Computed values

r²SCAN+rVV10 gives the zinc indium hafnium nitride ZnInHfN<sub>3</sub> (P2<sub>1</sub>, #4) a density ρ of 7.93 g cm⁻³, a ΔE vs. competing phases of 68 meV per atom and a cohesive energy per atom of 5.04 eV/atom.